Computed values

According to r²SCAN on HSE06 geometries, In on Ga's site next to a vacancy of O in β-Ga2O3 [C2/m] (charge +1, spin 1/2, on the Ga site with 4 O at a mean 1.84 Å and the O site with 3 Ga at a mean 1.91 Å, about Cs symmetry, nucleus: Ga with 6 O at 1.92 to 2.08 Å, 3.53 Å from the atom with the most spin, mean of 2 alike) (remark: this charge is never the stable one; the isotropic part lacks core polarization; in a test radical the isotropic part was over 25% off the all-electron value) has a ⁶⁹Ga isotropic hyperfine coupling of 28.4 MHz and an anisotropic part (A∥ − a_iso)/2 of the ⁶⁹Ga hyperfine interaction of 1.10 MHz.
At the DFT-HSE06 level, W on Ga's site in zinc-blende GaAs [F-43m] (charge 0, spin 1/2, about D2d symmetry, nucleus: Ga with 4 As at 2.45 to 2.46 Å, 8.02 Å from the atom with the most spin, mean of 4 alike) (remark: the ground state is unsure; the isotropic part lacks core polarization) shows a ⁶⁹Ga isotropic hyperfine coupling of 6.12 MHz and an anisotropic part (A∥ − a_iso)/2 of the ⁶⁹Ga hyperfine interaction of 0.40 MHz.
According to DD-PBE0 on HSE06 geometries, the In_Ga–Mn_Ga pair in hexagonal GaN (charge 0, spin 2, about Cs symmetry, nucleus: Ga with 4 N at 1.94 to 1.96 Å, 3.13 Å from the atom with the most spin, mean of 2 alike) (remark: the isotropic part lacks core polarization) has a ⁶⁹Ga isotropic hyperfine coupling of 10.6 MHz and an anisotropic part (A∥ − a_iso)/2 of the ⁶⁹Ga hyperfine interaction of 0.74 MHz.
At the DFT-HSE06 level, the Zn_Ga–Zn_Ga pair in zinc-blende GaP [F-43m] (charge -1, spin 1/2, about C2v symmetry, nucleus: Ga with 4 P at 2.34 to 2.37 Å, 4.5 Å from the atom with the most spin, mean of 4 alike) (remark: probably depends on the cell's size; the isotropic part lacks core polarization) shows a ⁶⁹Ga isotropic hyperfine coupling of -19.3 MHz and an anisotropic part (A∥ − a_iso)/2 of the ⁶⁹Ga hyperfine interaction of -0.52 MHz.